Formula; Symmetry; Theory; Result
AmFr₂O₄; I4/mmm; r²SCAN; "nearest-neighbour Am–O distance 1.87 Å; nearest-neighbour Fr–O distance 3.16 Å"
K₃La₂SmTe₆; C2/m; r2SCAN+rVV10; "nearest-neighbour Sm–Te distance 3.16 Å; nearest-neighbour La–Te distance 3.23 Å; nearest-neighbour K–Te distance 3.49 Å"
Ag₂Sr; Imma; r²SCAN; "d_NN(Ag–Ag) 2.80 Å; nearest-neighbour Sr–Ag distance 3.32 Å"
Hf₃ScTi₂; P-62m; r²SCAN; "nearest-neighbour Hf–Ti distance 3.03 Å; nearest-neighbour Sc–Hf distance 3.10 Å"